Formula & System & Functional & Remark & Result \\
\hline
m-ZrO$_2$($\bar{1}$11) fluorinated to 18.0 F per nm² & ligand transfer F* + HBr → Br* + HF, which hands Br to a top Zr atom (originally bonded to 5 F and 3 O), 1.33 nm² cell & RPBE//r2SCAN+rVV10 & not checked against measurements; the ligand ends on another atom; the starting site has a lower form; the surface is metastable, as it has a lower form & reaction energy from the strongest-bound state located to the separated products 0.14 eV \\
perovskite BaZrO3 with 1 Al for Zr and 1 Nb for Zr in 8 formula units & lowest arrangement found, stress-free, space group P4/m, pseudocubic axes a ≤ b ≤ c & DFT-LDA & the same calculation in PBEsol on the r2SCAN+rVV10 structure missed its lab check; its symmetry isn't settled & a-axis high-frequency permittivity ε$_∞$ 4.99; high-frequency dielectric constant along b 4.99; high-frequency relative permittivity parallel to the c axis 5.00 \\
the third transition state in the aqueous cleavage of the Si-N bond of Si(OSiH3)(NH2)2-NHSiH3 (a cluster model of silicon oxynitride) by F⁻ with NH4⁺ & 3 further explicit waters, etchant at 1 mol/L, its parts already together, associative path; at this point: Si-N breaks & ωB97M-V/SMD//B3LYP-D4 & - & Wiberg bond index of the Si–N bond to the leaving group 0.18; IAO charge on the central Si atom 1.85 e; IAO charge on the leaving N -0.99 e \\
Si (Fd-3m) with V on 0.781% of the Si sites (3.9×10²⁰ cm⁻³) & periodic array of neutral dopants, at the undoped r2SCAN lattice, no spin-orbit coupling & r²SCAN & not checked against measurements; its carriers are neither clearly free nor bound & projection of the CBM state onto V 4.4 %; CBM spin splitting (minority − majority) -0.015 eV \\
Ru_Si substitution at the CSL Σ5 (310)[001] symmetric tilt boundary in CaF2-structured NiSi$_2$ & one solute atom per 0.92 nm² & GGA-PBEsol & not checked against measurements; may depend strongly on the coverage; the fracture surfaces are metastable; the cut leaves faces that lie above the crystal's plain ones & Δ(2γ_int) per solute atom in the Rice-Wang model, solute at its most stable site on either fracture surface (negative = embrittling) 0.30 eV \\
Pt(CH$_2$CHCH$_2$)$_2$ adsorbed on silicon-terminated PtSi(011) (lattice axes b < a < c) with a precoverage of 2.5 H per nm² & 1.58 nm² cell & r2SCAN+rVV10//rev-vdW-DF2 & the same calculation in rev-vdW-DF2 missed its lab check on clean surfaces & energy of adsorption (negative = exothermic) -4.33 eV; adsorption energy relative to that on the clean surface (positive = destabilized) 0.13 eV \\
bixbyite scandia & argon interstitial (Ar$_\text{i}$) & HSE & the carriers may be the host's own; a lower state may be missing; a charge may not be stable; the host's gap may be too narrow; this method missed its lab check & (-/2-) level relative to the valence band maximum 5.54 eV; (-/2-) level's depth below the conduction band minimum 0.17 eV \\
amorphous InGaZnO_x (In/Ga/Zn molar ratio 3/1/2) & O atom (neighbours Zn at 1.98 Å (which has 4 O), Zn at 2.08 Å (4 O), In at 2.14 Å (6 O), In at 2.16 Å (6 O)), defect-free, quenched sample 6, 1 eV broadening, energy scale calibrated to ZnO's measured peak & r2SCAN with half a core hole & such values missed their lab check; a learned potential made the glass & oxygen K-edge XAS onset (0.25 Mb cross-section threshold) 531.81 eV; O K-edge XAS centroid (528–548 eV) 538.40 eV; O K-edge XAS peak position (1st of 3 peaks) 533.6 eV; O K-edge absorption peak energy (2nd of 3 peaks) 536.7 eV; E$_{peak}$ (O K-edge absorption, peak 3 of 3) 538.7 eV \\
GaAs(110), with one OH on each top Ga and one H on each top As & etch step *Ga + *AsH + HF(g) + NH3(g) → *Ga-F + *AsH-H + NH3(g) (HF splitting its H-F bond over Ga and AsH, with NH3 as the proton's relay), 1.35 nm² cell & RPBE//r2SCAN+rVV10 & not checked against measurements; other bonds change too; the surface is metastable, as it has a lower form & transition-state energy relative to the adsorbed products 0.20 eV \\
oxygen vacancy near the a-La$_2$O$_3$/a-HfO$_2$ interface & 0.4 Å into the amorphous HfO2 from interface 2, at a site bonded to 3 Hf + 1 La & TASK & one site in one model; not converged with the cell's size; a lower structure may be missing; the same calculation in HSE06 missed its lab check & thermodynamic transition level ε(+2/0) relative to the valence band maximum of amorphous La$_2$O$_3$ 3.19 eV \\
shorted FeCAP made of (001)-oriented Pca21 Hf$_{0.5}$Zr$_{0.5}$O$_2$ and Mo(110) electrodes & 8 cation planes thick, ordered alloy, bcc Mo strained to fit the film, abrupt single-domain model, polarization counted from cubic fluorite, with Sr in place of all the outermost cations and 1 O removed for each outermost cation at its top interface, polarized away from the top interface & PBEsol with a finer k-mesh on r2SCAN+rVV10 geometries & the same calculation in HSE06 missed its lab check & conduction-band offset from the electrode Fermi level (P away from the interface) 1.96 eV; n-type Schottky barrier with polarisation pointing towards the interface 1.29 eV; hole barrier height for polarization directed away from the interface 2.08 eV; hole barrier Φ$_h$ at the interface with positive bound polarization charge 2.75 eV \\
In$_2$O$_3$(111) (bixbyite, Ia-3, fluorinated surface, 3.4 F/nm²) & ligand transfer F* + AlCl(CH3)2 → Cl* + AlF(CH3)2, which hands Cl to a top In atom (originally bonded to 3 O and 3 F), 1.78 nm² cell & RPBE//r2SCAN+rVV10 & not checked against measurements & energy change of reaction, separated reactants to products after desorption -0.39 eV; E(adsorbed products) − E(separated reactants) -1.26 eV; desorption energy of the product molecule 0.87 eV \\
H solute at the Σ9(114)[1$\bar{1}$0] STGB in fcc Cu & one solute atom per 1.08 nm² & r²SCAN & this method missed its lab check & solute binding energy at the most stable site relative to an interstitial site in bulk Cu, negative if bound -0.11 eV \\
interstitial H near the interface of orthorhombic Hf0.5Zr0.5O2(100) on amorphous Al2O3 & 1.4 Å into the orthorhombic Hf0.5Zr0.5O2 from interface 1, bonded to 1 O + 1 Zr at charge +1, bonded to 2 Hf + 1 Zr at charge -2 & TASK & one site in one model; a metastable level in HSE06; the H stays a proton, with its electrons on the stack's own atoms; the same calculation in HSE06 missed its lab check & (+1/0) charge transition level above the VBM of orthorhombic Hf$_{0.5}$Zr$_{0.5}$O$_2$ 5.02 eV; (0/-1) charge transition level above the VBM of orthorhombic Hf$_{0.5}$Zr$_{0.5}$O$_2$ 1.78 eV \\
amorphous Ga-Zn oxide (Ga:Zn = 5:1) & Ga atom (bonded to 5 O; 3.87 Å from the defect) at an O vacancy holding two H (charge +2; as one H on metal and a hydroxyl; the missing O was bonded to 3 Ga; nearest metals Ga at 1.8 Å, Ga at 2.0 Å, Ga at 2.2 Å, Ga at 3.1 Å and Zn at 3.6 Å) & r²SCAN & such values missed their lab check; a learned potential made the glass & ⁷¹Ga QCC (C_Q) 29.6 MHz; quadrupole asymmetry parameter η 0.83 \\
SiO$_2$/Si$_{0.75}$Ge$_{0.25}$(001) strained to Si & Si dangling bond (backed by two Si and one Ge, a centre of the Pb family) near the interface, 0.9 Å into the Si0.75Ge0.25 from interface 1, total charge 0, reaction: Si-H + H2S → Si-SH + H2 & r2SCAN+rVV10 & one path at one site in one model; not checked against measurements & saddle-point energy measured from the neutral passivated site and a gas-phase H$_2$S molecule at infinite separation 1.57 eV \\